Si(111) covered by 1 ML F (one per top Si atom), etch step (*Si)2SiF2 + HF(g) → (*Si)SiF3 + *SiH (HF breaking the Si-Si back bond; once the site has reacted with 1 F2), 1.15 nm² surface cell | transition-state theory on RPBE//r2SCAN+rVV10 (remark: r2SCAN+rVV10 missed its lab check on barriers; an adsorbed atom starts beneath the surface) | log10 of the rate of crossing the barrier in s⁻¹ (from the gas at 1 Torr, per free site, 25 °C): -22.4 | log10 of the rate of crossing the barrier in s⁻¹ (from the gas at 1 Torr, per free site, 250 °C): -11.7 | log10 of the rate of crossing the barrier in s⁻¹ (from the gas at 1 Torr, per free site, 600 °C): -5.9